Calculated properties

P-3m1 HfS2 (0001) covered by Pnma Nb2C (201) | r²SCAN+rVV10 with HSE06 band edges (remark: this method failed a lab check: a barrier's change between two metals on one substrate) | electron barrier: 0.22 eV | hole barrier: 1.62 eV